Computed values

a-SiO2 (4.1 OH/nm²), band of the bend of OH bonded to Si (mixed with the motion of the slab's own bonds; the 3rd highest in wavenumber of 3 such; one mode per cell) at the reacting site before the step O-H* + Si(nPr)(OMe)3 → O-Si(nPr)(OMe)2* + MeOH, 1.5 nm² cell by DFT-PBEsol (remark: not checked against measurements; one small patch, and a learned potential made the glass; less sure, as it couples to atoms that were held) => integrated IR absorption intensity per cell, polarised along the surface normal 23 km/mol
clean Si(001)-(2×1) surface, band of the twist of SiH2 bonded to Cl and Si (one mode per cell) at the reacting site after the step SiH3Cl(g) → SiH2Cl* + H* (at the two atoms of one dimer (bare Si and bare Si)), 2.4 nm² cell by DFT-PBEsol (remark: not checked against measurements; the product may have lower forms) => integrated IR absorption intensity per cell, polarised along the surface normal 0.6 km/mol
a-InGaZnO4 (6.9 OH/nm²), band of the wag of CH2 bonded to C and O (mixed with the umbrella of CH3 bonded to C; 3 modes per cell) at the reacting site after the step O-H* + Si(OEt)4 → O-Si(OEt)3* + EtOH, 1.2 nm² cell by DFT-PBEsol (remark: not checked against measurements; one small patch, and a learned potential made the glass; the product may have lower forms) => integrated IR absorption intensity per cell, polarised along the surface normal 3.1 km/mol
a-Si3N4 with NH2 and NH surface densities of 4.3 and 4.3 nm⁻², band of the antisymmetric N-H stretch of hydrogen-bonded NH2 bonded to Si (one mode per cell) at the reacting site after the step N-H* + Hf(NMe2)4 → N-Hf(NMe2)3* + HNMe2, 1.2 nm² cell by DFT-PBEsol (remark: not checked against measurements; one small patch, and a learned potential made the glass; the product may have lower forms; rough, from few k-points) => in-plane infrared intensity Ix + Iy per cell 130 km/mol